[r2SCAN] ScSnTe (P4/nmm, no. 129): lattice parameter along the a axis = 4.094 Å, c = 9.050 Å
[LDA] AlSnS2 (I4/mcm, no. 140), (100)-oriented surface, 7.8 Å film: electron work function = 3.98 eV
[r2SCAN] Ba2Cu3O5 (C2/m, no. 12), copper-site lithium (4-fold site), 1 in 15: lattice parameter along the a axis = 5.482 Å, length of lattice vector b = 18.37 Å, c = 3.767 Å, doped-site bond distance d_avg, averaged over the 4 nearest neighbours = 2.071 Å, lattice volume change on a per-atom basis = 0.006 %
[LDA] IrNi3 (P4/mmm, no. 123) (remark: doubtful: it includes the strain energy of another functional's geometry): ΔHf = 0.08 eV/atom
[HSE12s] Ba2MgCu3As4 (P-4m2, no. 115), neutral arsenic monovacancy (site 2 of 3), 30-atom cell: electronic density of states near the Fermi level (within about 0.4 eV) = 0.127 states/eV per atom
[r²SCAN+SOC] Ba3In2Ge2 (Immm, no. 71): electronic density of states near the Fermi level (within about 0.2 eV) = 0.364 states/eV per atom
[PBEsol] K3TaSeTe3 (R3m, no. 160), neutral antisite tellurium on the tantalum sublattice, 32-atom cell (remark: doubtful: the moment doesn't fit the electron count, so bands are partly filled on this k-mesh): total spin magnetic moment of the cell = 0.728 μ_B, maximum local spin moment = 0.115 μ_B
[r2SCAN] V4Ni5 (I4/mmm, no. 139): ΔHf = -0.13 eV/atom
[PBEsol] AgAl, thin (100)-oriented layer, about 9 Å thick ({110} on the underlying cubic axes), with Sn for the outermost Al: mean nearest-neighbour distance = 2.771 Å, vertical distance between the top and bottom atoms = 7.986 Å, nearest-neighbour separation between a substitutional atom and the host film = 2.960 Å
[HSE06] BaScCuTe3 (P21/m, no. 11): calculated bandgap = 0.89 eV
[r2SCAN] Ag2HgSiS3Se (Cm), (010) surface, 11.8 Å film: γ_surf = 0.33 J m⁻²
[HSE06] Hf2Mn3Ge (P63/mmc): electronic density of states near the Fermi level (within about 0.4 eV) = 0.510 states/eV per atom, spin polarisation near the Fermi level = -33.43 %, maximum local spin moment = 3.243 μ_B